WIrNi₄ [F-43m], -1.5% biaxial strain in the (001) plane by OFR2 → DOS near E_F (about ±0.2 eV) 1.038 states/eV per atom
Cd₂SnSiP₄ [I-4] by SCAN0 → calculated E_g^dir 2.823 eV
SnGe₈C [R3m] by MACE-MPA-0 (machine-learned potential) → E_f 0.30 eV per atom
MnGa [I-4m2] by PBEsol+DMFT (remark: not the ground state) → largest lasting magnetic moment of any d shell in the paramagnetic regime 2.640 μ_B, maximum short-time (τ = 0) d-shell moment 3.027 μ_B
Ru₃Al₂Si [Cmmm], +4.5% biaxial strain in the (100) plane by PBEsol → DOS near E_F (about ±0.2 eV) 0.636 states/eV per atom, strain-induced change in total energy 62.56 meV per atom, average in-plane normal stress (+ tensile, − compressive) 16.11 GPa
lanthanum arsenate (LaAsO₄) [I4₁/amd] by r2SCAN → calculated E_g^dir 4.777 eV
Al₃SiCP₂N [Cm] by MACE-MPA-0 (machine-learned potential) → volume 14.9 A^3/atom
VWB₂ [Amm2] by HSE06 → calculated band gap 0.00 eV